Na2LiBiO4 (P-1) by r²SCAN+rVV10 → formation enthalpy -1.60 eV per atom
Li4Sr3CaGa2Al2N8 (P-1) by r2SCAN → formation enthalpy -0.94 eV per atom
LiY8Cu3P4O8 (P-3m1) by r2SCAN → formation enthalpy -2.61 eV per atom
Hf6Os5Au2 (I4/mmm) by r2SCAN → formation enthalpy -0.69 eV per atom
Rb4Y3BiO8 (P63/mmc) by r²SCAN+rVV10 → formation enthalpy -2.62 eV per atom
Nb14C6NTe7Se7 (P3) by r²SCAN+rVV10 → formation enthalpy -0.80 eV per atom
Bi4Si3S12 (I-43d) by r²SCAN+rVV10 → formation enthalpy -0.46 eV per atom
Ba6Hf3O10(O2)2 (C2/m) by r²SCAN+rVV10 → formation enthalpy -3.21 eV per atom
Cs3Ga13As10 (P42/mmc) by r2SCAN → formation enthalpy -0.41 eV per atom
Mg5Ga2O8 (Immm) by HSE06 → formation enthalpy -2.47 eV per atom
GaAlTe2 (R3m) by HSE06+D3 → formation enthalpy -0.40 eV per atom
BaLa3Ru7IrB8 (P-1) by r2SCAN → formation enthalpy -0.55 eV per atom
InSbSe (P3m1) by optB86b-vdW → formation enthalpy -0.29 eV per atom
Ac2SnO (P3121) by r2SCAN → formation enthalpy -1.97 eV per atom
KSr2Y2ZrSb2S2Cl (P4/nmm) by r2SCAN → formation enthalpy -1.77 eV per atom
Ca2Ir2In (Immm) by r2SCAN → formation enthalpy -0.55 eV per atom
Tl2Mg12Zn12Te13Se13 (P1) by HSEsol → formation enthalpy -0.90 eV per atom
HfNi4Cu (R3m) by r2SCAN → formation enthalpy -0.27 eV per atom
β-HfB2O5 by r2SCAN → formation enthalpy -3.04 eV per atom
La13Nd6O28 (R-3m) by r2SCAN → formation enthalpy -3.62 eV per atom
Sr3MgGeTe2 (P4/nmm) by r²SCAN+rVV10 → formation enthalpy -1.41 eV per atom
V3Se3I (P3m1) by r²SCAN+D4 → formation enthalpy -0.95 eV per atom
Cr2SnF8 (P-1) by r2SCAN → formation enthalpy -2.91 eV per atom
InHf3S6 (R-3) by r²SCAN+rVV10 → formation enthalpy -1.57 eV per atom
Sc2Zr2RhIn (P4/mmm) by r2SCAN → formation enthalpy -0.54 eV per atom
Cs2HgSiTe4 (C2) by r²SCAN+rVV10 → formation enthalpy -0.68 eV per atom
Y2Hf2O7 (Ama2) by HSE06 → formation enthalpy -3.67 eV per atom
Sr2PaN3 (C2/m) by r2SCAN → formation enthalpy -1.50 eV per atom
Ti2SnO6 (Fddd) by HSE06 → formation enthalpy -2.65 eV per atom
La4Y2O9 (C2/m) by r2SCAN → formation enthalpy -3.73 eV per atom
Ti24Sb24O (R3), non-spin-polarized by r2SCAN → formation enthalpy -0.60 eV per atom
Y9AcN10 (P4/nmm) by r2SCAN → formation enthalpy -1.86 eV per atom